Within ωB97M-V/SMD//B3LYP-D4, TS2 of the aqueous Si(OH)₃-OSi(OH)F₂ + H2O reaction (Si–O cleavage, cluster model of SiO₂) (3 further explicit waters, in pure water, associative path; at this point: Si-O breaks and H transfer) is found to have a Wiberg bond index of the Si–O bond to the leaving group of 0.31, an IAO partial charge of the central Si of 1.89 e and an IAO atomic charge on the departing O atom of -0.94 e.

Within GGA-PBEsol, wurtzite GaN co-doped with Mg (16.7% of cation sites) and Zr (16.7% of cation sites) (zero external stress, single Ga₃₂Mg₈Zr₈N₄₈ SQS cell, concerted ferroelectric switching via layered hexagonal geometry) (remark: the same calculation in r2SCAN+rVV10 missed its lab check; real films switch at far lower fields) is found to have an intrinsic coercive field from max. dE/dP along the path, forward switching of 20.0 MV/cm and an E_c (intrinsic, max. path slope, backward) of 20.7 MV/cm.

the third intermediate in the aqueous cleavage of the Si-N bond of Si(NH2)2F-NHSiH3 (a cluster model of silicon nitride) by HF2⁻ (2 further explicit waters, etchant at 1 mol/L, associative path; at this point: adduct) was studied in ωB97M-V/SMD//B3LYP-D4, where its Wiberg bond index of the Si–N bond to the leaving group equals 0.59, its IAO partial charge of the central Si equals 1.85 e and its IAO atomic charge on the departing N atom equals -1.17 e.

The ligand transfer F* + Hacac → acac* + HF, which hands acac to a top Zr atom (originally bonded to 6 F) on beta-ZrF₄ (100) (periodic surface cell, 1.54 nm² in area) was studied in transition-state theory on rev-vdW-DF2//r2SCAN+rVV10 (remark: r2SCAN+rVV10 missed its lab check on barriers; the products lie above the transition state), where its log10 k (k in s⁻¹) at 150 °C, starting from the adsorbed state equals 6.8, its log10 k (k in s⁻¹) at 250 °C, starting from the adsorbed state equals 8.0 and its log10 k (k in s⁻¹) at 350 °C, starting from the adsorbed state equals 8.8.

Within DD-r2SCAN, the Ga(P) defect in zinc-blende indium monophosphide (overall spin moment 3 μB when the defect charge is +1, 2 μB when it is 0) (remark: the same atoms are lower as another defect; the spin is unsure; such values missed their lab check) is found to have an emission FWHM at 0 K for electron capture in charge state +1 of 0.17 eV and an emission linewidth at 0 K for hole capture by the 0 charge state of 0.15 eV.

Within r²SCAN, Ge (Fd-3m) with Bi on 3.12% of the Ge sites (1.4×10²¹ cm⁻³) (periodic array of neutral dopants, at the undoped r2SCAN lattice, site symmetry -43m) (remark: not checked against measurements) is found to have a mean NN distance d_NN of Bi of 2.695 Å, a deviation of the bismuth position from the ideal site of 0.00 Å and an average first-nearest-neighbor (1NN) distance at the host site prior to substitution of 2.458 Å.

The reaction Si2H6(g) → Si2H5* + H* (dissociative adsorption) at two neighbouring top atoms (bare Si and bare Si) on Si(111) with H termination away from the reaction site (slab model with a 1.15 nm² lateral cell) was studied in rev-vdW-DF2//r2SCAN+rVV10 (remark: r2SCAN+rVV10 missed its lab check on barriers; the saddle may be that of another motion), where its energy barrier measured from the adsorbed state equals 0.07 eV, its ΔE‡ measured from the infinitely separated reactants equals -0.46 eV, its barrier for the reverse reaction equals 2.18 eV and its effective energy barrier (largest climb from any state to any later state on the path) equals 0.07 eV.

gaseous Re(O)H (name: hydridooxorhenium) was studied in r2SCAN-D4//ωB97X-D3(BJ) (remark: the singlet is spin-contaminated, so the true gap is probably about twice this; a ground state's spin is unsure), where its electronic energy of the singlet state with respect to the triplet state equals 0.11 eV.

CH₂CH* decomposition to CH₂* + CH* on an Al-terminated γ-TiAl(110) slab was studied in RPBE//rev-vdW-DF2, where its forward barrier E_a,fwd, referenced to the adsorbed reactant equals 0.98 eV.

Within scalar-relativistic ωB97M-V, the S + Mo system (two neutral atoms in free space) (zero of energy at infinitely separated atoms, lowest electronic state obtained) (remark: not checked against measurements) is found to have a pair potential V(r) at r = 1.1 Å of 68.82 eV, a pair potential V(r) at r = 1.2 Å of 43.53 eV, a pair potential V(r) at r = 1.3 Å of 26.62 eV, a pair potential V(r) at r = 1.4 Å of 15.15 eV, a pair potential V(r) at r = 1.5 Å of 7.710 eV and a pair potential V(r) at r = 1.6 Å of 2.922 eV.

Within r²SCAN, the Co(Si) defect in TiSi₂ (titanium disilicide) (space group Cmcm) (Si 4c site with nearest-neighbor Si at 2.38 Å) (remark: not checked against measurements) is found to have an E_f − E_f,min for Co sites, Ti-rich limit bounded by zero native defect formation energy of 0.34 eV, an E_f − E_f,min for Co sites, Si-rich limit bounded by zero native defect formation energy of 1.20 eV and a relative formation energy of Co (most stable site = 0) at chemical potentials midway between the two limits of 0.34 eV.

the reaction Al(CH3CH(CH2)CH3)3Cl* + NiCl* → Al(CH3CH(CH2)CH3)2Cl* + Ni(CH3CH(CH2)CH3)Cl* on Al/Ni-terminated NiAl(110) was studied in harmonic transition-state theory on r2SCAN+rVV10//rev-vdW-DF2 (remark: the same calculation in rev-vdW-DF2 missed its lab check on barriers; only an estimate, as no saddle converged), where its log10 k_fwd (s⁻¹ per site, unit coverages) at 200 °C equals 10.8, its log10 k_fwd (s⁻¹ per site, unit coverages) at 300 °C equals 11.3, its log10 k_fwd (s⁻¹ per site, unit coverages) at 400 °C equals 11.6 and its log10 of the reverse rate coefficient in s⁻¹ per surface site at 300 °C, for unit coverages of the reacting species equals -0.3.

The Mg(Si) defect in β-trisilicon tetranitride (space group P6₃/m) (charge -1, Cs symmetry, local vibrational mode: the 3rd highest of 3, mostly of atoms other than the defect's Mg, in a phonon gap) was studied in PBEsol at r2SCAN's lattice (remark: its lab check passed, but had no case like this; may lie within the host's longitudinal optical band), where its ν_harm equals 763 cm-1.

A C atom (bonded to 3 H and C; 1.6 Å above the adsorbate-free surface's top heavy atom) of intact adsorbed ZnEt2 on hydroxylated (1̄11) face of monoclinic-phase HfO₂ bearing 2.3 terminal and 2.3 bridging OH groups per square nanometer (coverage = 0.76/nm2) was studied in HSE06 ΔSCF on r2SCAN+rVV10 geometries (remark: not checked against measurements), where its core-level C 1s binding-energy shift (relative to C bonded to 3 H and C in gaseous ZnEt2) equals -0.86 eV.

Within RPBE//rev-vdW-DF2, the reaction CF3* → CF2* + F* on Cu(111) (remark: not checked against measurements) is found to have an energy of reaction with all species adsorbed separately of 0.44 eV.

Mo(CO)₃ on tetragonal MoSi₂(112) with Si termination was studied in r2SCAN+rVV10//rev-vdW-DF2 (remark: the same calculation in rev-vdW-DF2 missed its lab check), where its formation energy ΔE_f with respect to solid molybdenum and gaseous CH₄, H₂O and H₂ equals 4.42 eV.